Task: estimate the scalar-relativistic r2SCAN result for a pair of neutral He and Kr atoms in vacuum (lowest state identified, spin-unrestricted SCF).
Answer: ⟨S**2⟩ at r = 2.2 Å 0.00, ⟨S**2⟩ at r = 2.4 Å 0.00, ⟨S**2⟩ at r = 2.6 Å 0.00, ⟨S**2⟩ at r = 2.8 Å 0.00 and ⟨S**2⟩ at r = 3 Å 0.00